{"formula": "scandium magnesium nitride Sc3MgN", "sg": "Pm-3m, No. 221", "xc": "DFT (r2SCAN)", "bulk modulus [GPa]": 96}
{"formula": "Gd4CCl5", "sg": "C2/m, No. 12", "xc": "DFT (r2SCAN)", "bulk modulus [GPa]": 37}
{"formula": "Ba-Pd-Au compound BaPd2Au3", "sg": "P6/mmm, No. 191", "xc": "DFT (r2SCAN)", "bulk modulus [GPa]": 106}
{"formula": "magnesium aluminum sulfide Mg2Al2S5", "sg": "P-3m1, No. 164", "xc": "r2SCAN+rVV10", "bulk modulus [GPa]": 47}
{"formula": "silver aluminum tin telluride AgAlSnTe4", "sg": "I-4, No. 82", "xc": "r2SCAN+rVV10", "bulk modulus [GPa]": 30}
{"formula": "rubidium gadolinium tungsten oxide RbGdW2O8", "sg": "C2/c, No. 15", "xc": "r2SCAN+U+rVV10", "bulk modulus [GPa]": 109}
{"formula": "Li4Co3Ti3Nb2O16", "sg": "Cm", "xc": "DFT (r2SCAN)", "bulk modulus [GPa]": 130}
{"formula": "SmCrGeO5", "sg": "Pbam, No. 55", "xc": "r2SCAN+U", "bulk modulus [GPa]": 188}
{"formula": "lutetium indium oxide LuInO3", "sg": "P6_3cm, No. 185", "xc": "DFT (r2SCAN)", "bulk modulus [GPa]": 166}
{"formula": "MoSBr", "sg": "F-43m", "xc": "DFT (r2SCAN)", "bulk modulus [GPa]": 58}
{"formula": "gallium selenide Ga2Se5", "sg": "C2, No. 5", "xc": "r2SCAN+rVV10", "bulk modulus [GPa]": 20}
{"formula": "ErB2C2", "sg": "P4/mbm, No. 127", "xc": "DFT (r2SCAN)", "bulk modulus [GPa]": 193}